Q: What does PET-OMat, by classical dynamics give for cubic Laves phase GdAl₂ (element: Al, temperature: 1000, vacancies: 2)?
A: The log10 of the Al tracer diffusion coefficient (or its upper bound) at 1000 K with 2% Al vacancies, from MD with a universal interatomic potential is -8.09 cm²/s and the Al diffusion activation energy Ea (2% of Al sites vacant, MD with a universal MLIP) is 0.78 eV.